DFT results

BEEF-vdW gives Ca4CuAg3Co2O4S4 [C222] (remark: doubtful: it includes the strain energy of another functional's geometry) an energy of mixing from Ca2Cu2CoO2S2 and Ca2Ag2CoO2S2 in the I4/mmm structure of 16.21 meV/atom.